Compound	Case	Functional	Remark	²⁹Si Fermi contact term [MHz]	Axial component b of the ²⁹Si hyperfine tensor (A∥ = a + 2b) [MHz]
silicon	Sc_i center, charge +1, spin 1, about C3v symmetry, nucleus: Si with 4 Si at 2.35 to 2.36 Å, 4.53 Å from the atom with the most spin, mean of 6 alike	PBEsol on HSE06 geometries	the ground state is unsure; the isotropic part lacks core polarization	-14.3	-0.11